{"formula": "Mg-Ta co-doped wurtzite GaN with 16.7% Mg and 8.33% Ta on the cation sites", "case": "stress-free, one quasi-random Ga36Mg8Ta4N48 cell, uniform polarization reversal through the layered hexagonal structure", "xc": "r2SCAN+rVV10", "mean distance moved by the anions relative to the cations [Å]": 1.260, "average dynamical charge per anion along the switching path [e]": -3.01}
{"formula": "o-ZrO₂ (Pca2₁, polar)", "case": "(011) film at +1% biaxial strain, uniform polarization reversal with oxygen crossing the cation planes, through Pbcm", "xc": "r2SCAN+rVV10", "mean distance moved by the anions relative to the cations [Å]": 0.715, "average dynamical charge per anion along the switching path [e]": -2.03}
{"formula": "HfO₂:Ce (Pca2₁, Ce on 6.25% of cation sites)", "case": "(001) film at +3% biaxial strain, one quasi-random Hf30Ce2O64 cell, uniform polarization reversal with oxygen crossing the cation planes, through Pbcm", "xc": "r2SCAN+rVV10", "mean distance moved by the anions relative to the cations [Å]": 0.769, "average dynamical charge per anion along the switching path [e]": -2.13}
{"formula": "Li-Ti co-doped wurtzite GaN with 8.33% Li and 16.7% Ti on the cation sites", "case": "stress-free, one quasi-random Ga36Ti8Li4N48 cell, uniform polarization reversal through the layered hexagonal structure", "xc": "r2SCAN+rVV10", "mean distance moved by the anions relative to the cations [Å]": 1.243, "average dynamical charge per anion along the switching path [e]": -3.02}